Simulation summary

With r2SCAN, we obtain for neutral V$_{\mathrm{Au}}$ (next to 1 Au, 4 Cu, 4 Sb and 1 Sn) in Au2 Cu2 Sb1 Sn1 in #107 (30-atom supercell, elemental reference states) a formation energy E$_f$ of 0.6 eV.

Calculations on a thin film exposing the (010) face of Cu1 Ge2 Mg2 Ni1 (thickness ≈ 12 Å, indexed as {001} in the underlying tetragonal cell, Cd substituted for the outermost Mg) with HSE06 yield an electronic density of states near the Fermi level (within about 0.2 eV) of 0.394 states/eV per atom.